Calculated properties

r2SCAN gives ordered SrCu2Ga1.5Al0.5 in P-4m2, No. 115 an interband part of Im ε(ω) at a photon energy of 0.5 eV of 80, an interband part of Im ε(ω) at a photon energy of 0.75 eV of 33, an interband part of Im ε(ω) at a photon energy of 1 eV of 30, an interband part of Im ε(ω) at a photon energy of 1.25 eV of 26, an interband part of Im ε(ω) at a photon energy of 1.5 eV of 23 and an interband part of Im ε(ω) at a photon energy of 2 eV of 14.